Simulation summary

Compound & Space group & Functional & Volume per atom [Å³/atom] \\
\hline
TaNbSb2 & Imm2 & DFT-LDA & 20.4 \\